DFT results

| crystal | theory | remark | k_hop per path along the easiest direction (T = 100 °C) [s⁻¹] | k_hop per path along the easiest direction (T = 250 °C) [s⁻¹] | k_hop per path along the easiest direction (T = 400 °C) [s⁻¹] |
|---|---|---|---|---|---|
| isolated Cu adatom on a pseudomorphic Rh monolayer on Ru(0001) | transition-state theory on RPBE with r²SCAN+rVV10's prefactor | not checked against measurements; the added element's arrangement is assumed; only a scale, as the barrier is under 3 kT | 1.3e+11 | 2.8e+11 | 4.3e+11 |